Calculated properties

Within HISS, the fluorine-on-oxygen substitutional defect in amorphous indium-gallium-zinc oxide (In:Ga:Zn molar ratio of 1:3:6) (fourfold O site in the pristine host, with Ga at 1.84 Å and Zn at 1.99, 2.01 and 2.07 Å) (remark: a learned potential made the glass; not checked against measurements; one site in one model) is found to have a Fermi level, counted upwards from the conduction band minimum, at which the ion takes two electrons and parts into a neutral O vacancy and a distant ion (charge +1) of 0.23 eV.